monoclinic Ga$_2$O$_3$, vanadium atom occupying a Ga lattice site, charge +1, spin 1/2, on the Ga site with 6 O at a mean 2.00 Å, about Cs symmetry, nucleus: Ga with 4 O at 1.82 to 1.89 Å, 3.34 Å from the atom with the most spin, mean of 2 alike / PBEsol on HSE06 geometries (remark: the isotropic part lacks core polarization) / A$_{iso}$(⁶⁹Ga) 5.31 MHz / axial hyperfine coupling constant b of ⁶⁹Ga (with A∥ = a + 2b) 0.38 MHz
GaN, Li$_\text{Ga}$–Be$_\text{i}$, charge +1, spin 1/2, about Cs symmetry, nucleus: Ga with 4 N at 1.93 to 1.95 Å, 1.95 Å from the atom with the most spin, mean of 2 alike / r2SCAN on HSE06 geometries (remark: the isotropic part lacks core polarization; in a test radical the isotropic part was over 25% off the all-electron value) / A$_{iso}$(⁶⁹Ga) -99.0 MHz / axial hyperfine coupling constant b of ⁶⁹Ga (with A∥ = a + 2b) 2.12 MHz
GaP, Si$_\text{Ga}$–V$_\text{P}$, charge -1, spin 1/2, about C1 symmetry, nucleus: Ga with 3 P at 2.39 to 2.41 Å, with the most spin / HSE06 (remark: a lower, rearranged state exists; the isotropic part lacks core polarization) / A$_{iso}$(⁶⁹Ga) 2343 MHz / axial hyperfine coupling constant b of ⁶⁹Ga (with A∥ = a + 2b) 72.0 MHz